First-principles data

When PtNi7B4 in Cmm2 is calculated with optB86b-vdW (remark: doubtful: it includes the strain energy of another functional's geometry), the enthalpy of formation is -0.25 eV per atom.

We ran r²SCAN on Fe2PtNi9 in P4/mmm (remark: doubtful: it includes the strain energy of another functional's geometry) and found that its enthalpy of formation is -0.09 eV per atom.

We ran r²SCAN on BaCu2InS4 in I-42m and found that its enthalpy of formation is -0.95 eV per atom.

When TiWAs2 in Pmc21 is calculated with MS-B86bl (remark: doubtful: it includes the strain energy of another functional's geometry), the enthalpy of formation is -0.48 eV per atom.

When FeCo2Ni2Pt in Cm is calculated with r²SCAN, the enthalpy of formation is -0.12 eV per atom.

We ran PBEsol on Zr4N3 in Cmmm and found that its enthalpy of formation is -1.74 eV per atom.

We ran PET-MAD-S 1.6 (machine-learned potential) on Zr3Ir2RhAl3 in P-62m and found that its enthalpy of formation is -0.99 eV per atom.

We ran PET-MAD-S 1.6 (machine-learned potential) on CaAg2GeS4 in I-42m and found that its enthalpy of formation is -0.84 eV per atom.